Crystal & Space group & Method & Heat of formation [eV per atom] \\
\hline
LiRuZn2 & Fm-3m, No. 225 & MACE-MPA-0 (machine-learned potential) & -0.10 \\
PbSbS2Br & C2/m & SevenNet-l3i5 (machine-learned potential) & -0.52 \\
KLiNbO6Ta & C2, No. 5 & MACE-MPA-0 (machine-learned potential) & -2.67 \\
TiSiC2 & R3m & SevenNet-0 (machine-learned potential) & -0.24 \\